DFT results

According to r2SCAN, tetragonal Ga2PdRu [P4/mmm] has a CIELAB lightness of 73, a CIELAB a* (+ red, − green) of 4, a color parameter b* of 2 and a CIELAB chroma C* of 4.